ordered Ge$_{0.25}$Si$_{0.75}$ in P$\bar{4}$m2, interstitial K atom (K$_{\mathrm{i}}$), atomically ordered alloy by HSE -> distance from the K atom to its nearest neighbour, Si (charge +1) 2.59 Å